Simulation summary

We ran HSE06 on substitutional magnesium on the aluminum site neighboring substitutional beryllium on the aluminum site in wurtzite aluminium nitride (charge 0, spin 1, about C1 symmetry, nucleus: Al with 4 N at 1.87 to 1.90 Å, 1.88 Å from the atom with the most spin) and found that its quadrupole coupling constant C_Q(²⁷Al) is 4.73 MHz, its asymmetry parameter of the electric-field-gradient (EFG) tensor is 0.28, its Voronoi atomic spin population ρ is -0.002 electrons, its local s-channel spin population (PAW-sphere projection) is -0.003 electrons, its p-projected spin magnetization within the atom's PAW sphere is -0.005 electrons and its integrated d spin density inside the atomic PAW sphere is 0.004 electrons.